Computed values

r²SCAN on HSE06 geometries gives Cl on O's site next to Nb on Zr's site in monoclinic ZrO2 in P21/c (charge -1, spin 1/2, on the O site with 3 Zr at a mean 2.09 Å, about C1 symmetry, nucleus: Cl with 1 Nb at 2.39 Å, 2 Zr at 2.45 to 2.61 Å and 3 O at 2.64 to 2.72 Å, part of the defect, 2.39 Å from the atom with the most spin) (remark: the isotropic part lacks core polarization; in a test radical the isotropic part was over 25% off the all-electron value) an isotropic hyperfine parameter A_iso of chlorine-35 of 1.86 MHz and an axial part b of the chlorine-35 hyperfine interaction (where A∥ = a + 2b) of -0.82 MHz.